{"formula": "YZnGa₂", "sg": "P4/mmm", "case": "neutral zinc antisite on the yttrium site, relative to the pure elements, supercell of 32 atoms", "xc": "DFT-r2SCAN", "defect formation energy [eV]": 3.5}